{"compound": "(10-10)-oriented Ga₆ZnON₆ surface", "space_group": "P6₃", "method": "RPBE", "remark": "on the GaN side of (10−10), C next to Ga, H to N", "energy of CH4's fragments side by side in RPBE [eV]": -0.73}